We ran WC on CuNi in P4/mmm and found that its magnetization M is 0.2 μB/atom.

When the monoclinic TaP$_{2}$ (1 0 0) surface in C2/m (15.4 Å film) is calculated with DFT (PBEsol), the computed band-gap energy is 0.0 eV.

When a (10-10)-oriented slab of TiS (about 8 Å thick) is calculated with DFT-LDA, the DOS within ~0.2 eV of E$_{F}$ is 1.232 states/eV per atom.

We ran optB88-vdW on W2NbMoGe2Si6 in Pm and found that its volume per atom is 15 Å³ per atom.

When the point defect V$_{\mathrm{O}}^{×}$ (site 3 of 3) in orthorhombic ordered Hf$_{0.25}$Ti$_{0.75}$O$_{2}$ in Cmmm (24-atom cell) is calculated with DFT (PBEsol) (remark: doubtful: the moment doesn't fit the electron count, so bands are partly filled on this k-mesh), the total spin magnetic moment of the cell is 0.616 Bohr magnetons and the maximum atom-resolved spin moment is 0.183 Bohr magnetons.

When the point defect Si$_{\mathrm{Pd}}^{×}$ in orthorhombic PdSi (32-atom cell, Si-rich) is calculated with MACE-MPA-0 (machine-learned potential), the E$_{form}$ is 1.3 eV.

When the rhombohedral Cr$_{2}$Te$_{3}$ (11-20) surface in R-3 (6.8 Å film) is calculated with DFT (PBEsol), the E$_{vac}$ − E$_{F}$ is 4.9 eV.

We ran vdW-DF-cx on the orthorhombic CdSb (0 1 0) surface in Pbca (12.4 Å film) and found that its ionisation energy is 4.5 eV.

We ran PBE+D3(BJ) on a 2D form of rhombohedral HgSiCSe in R3m (1 layer) and found that its mean nearest-neighbor separation is 2.071 Å, its vertical distance between the top and bottom atoms is 3.291 Å and its a is 3.806 Å.

When ordered Bi₂S₀.₅Se₀.₅Te₂ in C2/m is calculated with MACE-MPA-0+D3(BJ) (machine-learned potential), the Voigt–Reuss–Hill shear modulus is 18.73 GPa and the Hill-averaged Young's modulus is 47.91 GPa.

When a neutral Pt interstitial in orthorhombic PtSi in Pnma (32-atom cell, Si-rich) is calculated with WC (remark: doubtful: it includes the strain energy of another functional's geometry), the E$_{form}$ is 2.9 eV.

When a neutral Si vacancy (next to 1 Ge, 3 Mo, 2 Nb and 4 Si) in Nb2Mo2Ge3Si5 in Amm2 (36-atom cell, from the pure elements) is calculated with DFT (PBEsol), the E$_{form}$ is 3.4 eV.

We ran PET-OMat-S (machine-learned potential) on monoclinic Mo$_{2}$WNbS$_{8}$ in Cm (remark: doubtful: it includes the strain energy of another functional's geometry) and found that its formation enthalpy is -0.9 eV atom⁻¹.

When a neutral Mo-on-Nb antisite in NbMoN2 in P-6m2 (48-atom cell, from the pure elements) is calculated with SevenNet-0 (machine-learned potential), the E$_{form}$ is 0.3 eV.

When orthorhombic ZrTa$_{2}$HfSi$_{4}$ in Pmm2 (under +2% of biaxial strain in the (001) plane ({10-10} on the underlying hexagonal axes)) is calculated with DFT-LDA, the DOS within ~0.4 eV of E$_{F}$ is 0.476 states/eV per atom.

We ran WC on the (010) surface of cotunnite (PbCl2) in Pnma (4.5 Å film) and found that its computed band-gap energy is 3.2 eV. In the lab, bulk PbCl2 (orthorhombic, Pnma) shows a band gap of 4.88 eV (298 K).

When the point defect V$_{\mathrm{Si}}^{×}$ (site 2 of 3) in monoclinic Sn$_{2}$GeSi$_{3}$N$_{8}$ in Pm (28-atom cell, from the pure elements) is calculated with SevenNet-l3i5 (machine-learned potential), the E$_{form}$ is 10.7 eV.

We ran DFT (PBE) on P substituting for Se in PbCdSeTe in R3m (1 in 7) (remark: doubtful: it includes the strain energy of another functional's geometry) and found that its substitutional energy is 1.7 eV.

We ran r2SCAN meta-GGA on the point defect Se$_{\mathrm{S}}$ (site 1 of 3) in monoclinic Sn$_{2}$Pb$_{3}$S$_{5}$ in C2/m (1 in 15) (remark: doubtful: the cells may differ in a second way, such as a distortion that only some of them made, so their differences needn't come from the stated change) and found that its substitutional energy is -0.2 eV.

We ran MACE-MPA-0 (machine-learned potential) on tetragonal Al$_{5}$NiPt$_{2}$Ru$_{2}$ in P4mm and found that its Voigt–Reuss–Hill shear modulus is 66.95 GPa, its Hill-averaged Young's modulus is 179.9 GPa, its elastic tensor component C$_{11}$ is 249.7 GPa, its elastic tensor component C$_{12}$ is 149.3 GPa, its elastic tensor component C$_{13}$ is 171.7 GPa and its elastic tensor component C$_{33}$ is 243.7 GPa.

When the (001) surface of Nb in Im-3m (8.2 Å film) is calculated with DFT (PBEsol) (remark: doubtful), the DOS within ~0.2 eV of E$_{F}$ is 0.898 states/eV per atom.

When the point defect V$_{\mathrm{Zr}}^{×}$ in orthorhombic ordered Hf$_{0.5}$Zr$_{0.5}$As$_{2}$ in Pmn2$_{1}$ (24-atom cell) is calculated with DFT (PBEsol), the average outward displacement of the defect's nearest neighbors is -0.033 Å and the largest displacement of a host atom is 0.202 Å.

When the (100) surface of rutile HfO2 in P42/mnm (12.0 Å film) is calculated with DFT (PBE) (remark: doubtful: it includes the strain energy of another functional's geometry), the surface energy per unit area is 1.3 J m⁻².

We ran DFT (PBE) on a (10-10) film of ZrGe (about 10 Å thick, with Si for the outermost Ge) and found that its E$_{vac}$ − E$_{F}$ is 4.4 eV.